DFT results

| crystal | space group | theory | mean atomic volume [A^3/atom] |
|---|---|---|---|
| Ta2AlC | R-3m | PBEsol | 14.4 |